{"compound": "NaAgN2O6", "space_group": "C2/c", "method": "DFT-r2SCAN", "m_e* (6° from [101]) [m0]": 1.2, "electron m* (∥ b) [m0]": 1.6, "m_e* at 21° from c [m0]": 5.6}
{"compound": "Ni4PtZn3", "space_group": "Pmma", "method": "DFT-r2SCAN", "magnetic moment on the platinum atom [Bohr magnetons]": 0.07}